Compound  Space group  Case  Functional  Remark  Result
silicon (space group Fd-3m) substitutionally doped with boron to 9.2×10²⁰ atoms/cm³ (1.85 atomic percent)  -  periodically doped with neutral impurities, r2SCAN cell parameters from before doping, excluding SOC  HSE06 on r2SCAN geometries  not checked against measurements  distance of the Fermi level below the top of the valence band when as many holes are added to the undoped host's rigid bands 0.283 eV; g(EF) of the undoped host in the rigid-band model at equal hole concentration 5.1e+21 per eV per cm³
GaInO4Zn  P2/m  S incorporated on the O sublattice, ordered-cation cell, O site, neighbours 2 Ga + 2 Zn, d_avg = 2.03 Å, M = 0 μB (q = +2), M = 1 μB (q = +1), metastable at q = +2  HISS  one charge is never the lowest (negative U); a lower electronic state was found; from an extrapolated curve; such values missed their lab check  lattice relaxation energy in charge state +1, starting from the relaxed structure of charge state +2 3.57 eV
a-SiO2 with a surface OH coverage of 4.1 per nm²  -  reaction O-H* + MoCl5 → O-MoCl4* + HCl at a full inhibitor layer of 2,2,6,6-tetramethyl-3,5-heptanedione (enol) (bound by Hthd + OH* → C11H19O2* + H2O; 1.4 per nm²), less one molecule per cell,, slab cell with a surface area of 1.45 nm²  optB88-vdW//r2SCAN+rVV10  not checked against measurements; from a constrained structure, not a true saddle; one patch of a glass that a learned potential made; the products lie above the transition state; the slab has a lower form  transition-state level, with the zero of energy at the separated reactants -0.88 eV; ΔETS = ETS(with inhibitor) − ETS(without inhibitor), best site on each surface -0.26 eV
a-GaZnO (Ga:Zn = 5:1)  -  Zn atom (neighbours O at 1.96, 1.97, 1.98 and 2.06 Å; H at 1.85 Å; nearest metal Ga at 2.96 Å; 1.85 Å from the defect) at an O vacancy holding one H (charge 0; as H on metal; the missing O was bonded to 2 Ga and 1 Zn; nearest metals Ga at 1.6 Å, Ga at 1.8 Å, Zn at 2.2 Å, Ga at 2.9 Å and Ga at 3.1 Å)  LAK on r2SCAN geometries  not checked against measurements; a learned potential made the glass; it may ionize in a larger cell; the isotropic part lacks core polarization; this form is never the stable one in HSE06  ⁶⁷Zn isotropic hyperfine parameter A_iso 27.8 MHz; smallest-magnitude principal value of the ⁶⁷Zn hyperfine tensor 25.1 MHz; intermediate-magnitude ⁶⁷Zn A-tensor principal component 26.1 MHz; largest-magnitude principal value of the ⁶⁷Zn hyperfine tensor 32.3 MHz
CH3NHCH* → CH3NHC* + H* on Cu(111)  -  -  RPBE//rev-vdW-DF2  not checked against measurements  reaction energy at infinite separation of the adsorbed species 0.20 eV
monolayer H-WTe2 on a polar monolayer of α-In2Se3  -  2×2 on √3×√3 cells, rotated by 30°, the polar layer strained to fit, the polar layer's dipole towards H-WTe2, which lies on its fourfold side  r2SCAN+rVV10  not checked against measurements  valence band offset (H-WTe2's edge minus the polar layer's) 0.508 eV; valence band edge of H-WTe2 relative to the vacuum below the polar layer -6.278 eV; conduction band offset (H-WTe2's edge minus the polar layer's) 0.437 eV; conduction band edge of H-WTe2 relative to the vacuum below the polar layer -5.104 eV
stack of α-In2Se3-type In2S3 (fourfold side up), α-In2Se3-type In2S3 (fourfold side down) and α-In2Se3-type In2S3 (fourfold side up) (bottom to top) in AcBbA BcCaB CbAaC stacking  -  bottom-up stacking notation, uppercase anions  optB86b-vdW  not checked against measurements  lattice constant a (taken from the isolated layer and kept fixed) 3.882 Å; interlayer E_bind (per interface) 19.42 meV Å⁻²; electrostatic potential of the top vacuum region relative to the bottom one 1469.5 mV; out-of-plane 2D polarization (positive upward) 13.011 pC/m
Ta  Im-3m  V substituting for Ta at the unstable stacking fault for 1/2[1-11] slip on (110)  r²SCAN  -  local magnetic moment on V in the site adjacent to the fault plane 1.18 Bohr magnetons; magnetic moment of V far from the fault 1.48 Bohr magnetons
(111) surface of non-polar orthorhombic (Pbcn) ZrO2  -  with water at a chemical potential of -1.5 eV from a free molecule's energy at 0 K, lowest termination found  r2SCAN+rVV10  not checked against measurements; the Pbcn crystal isn't quite a minimum  water coverage 4.1 H2O per nm²
AlNi  Pm-3m  hydrogen trapped by the aluminum vacancy, H with 2 Ni and 2 Al neighbors, one Ni having left its site to become an antisite on the Al sublattice, including vacancy formation, H and Al chemical potentials from gaseous H2 and pure Al  r²SCAN  not checked against measurements  E_sol (no ZPE) 2.36 eV; ZPE-corrected solution energy 2.43 eV
amorphous In-Ga oxide (In:Ga = 1:2)  -  O atom (bonded to 1 In and 2 Ga; to 2 Ga without the defect; 2.81 Å from the defect) at an O vacancy (charge 0; the missing O was bonded to 2 In and 2 Ga; nearest metals Ga at 1.5 Å, In at 1.9 Å, In at 2.3 Å, Ga at 2.5 Å and Ga at 3.4 Å)  HSE06 on r2SCAN geometries  such values missed their lab check; a learned potential made the glass  ¹⁷O quadrupole coupling C_Q (eQV_zz/h) -4.61 MHz
wurtzite GaN  P63mc  F on N's site next to a vacancy of Ga, charge 0, spin 1/2, about C1 symmetry, nucleus: Ga with 4 N at 1.93 to 1.95 Å, 1.93 Å from the atom with the most spin  DD-PBE0 on HSE06 geometries  -  ⁶⁹Ga quadrupole coupling constant 8.14 MHz; local spin population from Voronoi analysis -0.001 electrons
2H-MoSe2 (P63/mmc) with Nb on 12.5% of the Mo sites (2.0×10²¹ cm⁻³)  -  bulk layered crystal, periodic array of neutral dopants, at the undoped r2SCAN+rVV10 lattice, no spin-orbit coupling  LAK on r2SCAN+rVV10 geometries  the same calculation in HSE06 missed its lab check  calculated Δ(EC − EV) of the pristine host with the same density p of jellium-compensated holes 0.002 eV
gas-phase reaction [InH2(SH)]2 → 2 InH2(SH)  -  -  ωB97M(2)//PBE0-D3(BJ)  not checked against measurements  dissociation enthalpy (T = 298 K) 141.0 kJ/mol
interstitial N2 in amorphous In-Zn-O (In:Zn = 5:1)  -  void-adjacent site where it sits as molecular N2 in charge state 0, neither N bonded to a metal, EF at the CBM, relative to N2 gas  HSE06 (relaxed in HSE06)  a learned potential made the glass; not checked against measurements; without dispersion; one site in one model  formation energy at charge 0 1.53 eV
gaseous TeCl4  -  name: tellurium tetrachloride  r2SCAN-D4//ωB97X-D3(BJ)  not checked against measurements  ionization energy without geometry relaxation 10.19 eV; IE_ad 9.84 eV; vertical electron affinity 1.79 eV; VDE of the anion 4.28 eV
amorphous Ga2O3  -  O atom (bonded to 3 Ga; 3.15 Å from the defect) at an O vacancy (charge +2; the missing O was bonded to 3 Ga; nearest metals Ga at 2.6 Å, Ga at 2.8 Å, Ga at 2.8 Å, Ga at 3.0 Å and Ga at 3.2 Å)  r²SCAN  not checked against measurements; a learned potential made the glass; without the cell's charged background, about 0.2 eV higher per unit of positive charge; with the core hole its sign may differ  initial-state O 1s core-level binding energy shift relative to the O average in the defect-free film 0.51 eV; initial-state O 1s core-level binding energy shift relative to the same atom in the defect-free structure -0.10 eV
S at the coincidence interface between Cu(111) and bcc Ta(110)  -  one solute atom per 0.78 nm², with Ta strained 3.1% and -2.7% to fit a 14:10 surface-cell match at 10.2° rotation  GGA-PBEsol  not checked against measurements; an idealized interface, with no sites tried inside the Ta  impurity segregation energy from substitutional solution in bulk copper, energetically most favourable site (negative if bound) -1.49 eV
an isolated pair of neutral O and Hg atoms  -  lowest electronic state found  scalar-relativistic r2SCAN  -  energy gap between the two lowest electronic configurations found at 1.8 Å 0.33 eV; energy gap between the two lowest electronic configurations found at 2 Å 0.42 eV
antiparallel bilayer of MoSe2 sliding from AbA BaB to AbA CbC stacking  -  bottom-up stacking notation, uppercase anions  optB86b-vdW  not checked against measurements  lattice constant a (taken from the isolated layer and kept fixed) 3.291 Å
isolated neutral Ti–Xe atom pair  -  lowest-energy electronic solution found, classical scattering integral over the repulsive part of the pair potential, energy as ECM  scalar-relativistic CCSD(T)  not checked against measurements; less sure, as one determinant describes the pair poorly  momentum-transport cross section for collisions at 100 eV 5.01 Å²; momentum-transport cross section for collisions at 300 eV 2.99 Å²; momentum-transport cross section for collisions at 1000 eV 1.50 Å²; momentum-transport cross section for collisions at 3000 eV 0.764 Å²
In-substituted m-phase ZrO2 (P21/c) with an In cation fraction of 6.25% and a compensating O-vacancy fraction of 1.56%  -  coherent with the (001) plane of the polar phase at -2% biaxial strain, in its own most stable orientation, one SQS supercell (Zr30In2O63)  r²SCAN  not checked against measurements  short lattice constant of the pseudocubic cell 4.978 Å; intermediate-length cell edge in the pseudocubic setting 5.180 Å; maximum pseudocubic lattice parameter 5.409 Å
the aqueous cleavage of the Ge-Si bond of GeH2(SiH3)-SiH3 (a cluster model of SiGe) by OH⁻  -  3 further explicit waters, etchant at 1 mol/L, direct path with no adduct  ωB97M-V/SMD//B3LYP-D4  this method missed its lab check  ΔG of the reactant complex vs. separated reactants (25 °C) 34.0 kJ/mol; ΔG of the intermediate vs. separated reactants (bond broken, new group bound to the center, 25 °C) 106.9 kJ/mol; Gibbs free energy of the second transition state (H transfer) relative to the separated reactants at 25 °C 121.0 kJ/mol; relative free energy of the product complex (PC) at 25 °C, with the sum of the isolated reactants set to zero 27.4 kJ/mol
substitutional copper on an niobium site in a-NbN  -  mean of the per-site values  RPBE on r2SCAN geometries  not checked against measurements; a learned potential made the glass; some hops differ from the host atom's; only 2 sites gave a value; sites were chosen for an easy hop of the host's atom  impurity–vacancy binding energy with a neighboring V_Nb (positive values mean attraction) 0.09 eV